DFT results

Fe2Ni (Fd-3m) by WC => net magnetization 1.5 Bohr magnetons per atom
CoFe2Mn (P2/m), biaxial ε∥ = +1%, (001) plane by PBE => net magnetization 2.0 Bohr magnetons per atom
β-Co by optB88-vdW => net magnetization 1.6 Bohr magnetons per atom; vs measured: saturation moment per atom 1.7 μB (fcc, approximate value)
monoclinic NiO4W, -1.2% strain applied along the [001] axis by mBJ => net magnetization 0.3 Bohr magnetons per atom
Cr3N4V (Pmmm) by PBE (remark: not the ground state; doubtful) => net magnetization 0.8 Bohr magnetons per atom
Cr2Mo4O17Tl (P-3m1) by PBE+U => net magnetization 0.1 Bohr magnetons per atom
spherocobaltite (CCoO3), -1.5% strain applied along the [0001] axis by r2SCAN => net magnetization 0.0 Bohr magnetons per atom
AuCrS2 (P-3m1), fixed AuCrSe2 cell by r2SCAN => net magnetization 0.8 Bohr magnetons per atom
half-Heusler FeSbTi by LDA => net magnetization 0.2 Bohr magnetons per atom
Fe3Co (Pmm2), on the lattice of Ru3Co by PBE => net magnetization 2.4 Bohr magnetons per atom; vs measured: unstrained Fe3Co (phase not stated): saturation moment per atom 2.5 μB (approximate peak value of Fe-Co alloys near this composition)
BiCr2InO6 (R3) by r2SCAN => net magnetization 0.6 Bohr magnetons per atom
FeMn7Ni8 (Fmmm) by PBE => net magnetization 2.2 Bohr magnetons per atom
MnCoNi6 (C2/m) by PBE => net magnetization 1.1 Bohr magnetons per atom
O4VW (P-6m2) by LDA => net magnetization 0.1 Bohr magnetons per atom
MnSbSe3 (C2/m) by rev-vdW-DF2 => net magnetization 0.0 Bohr magnetons per atom
NbTiO4 (P4/mmm), +0.8% uniaxial strain along [001] by PBEsol => net magnetization 0.2 Bohr magnetons per atom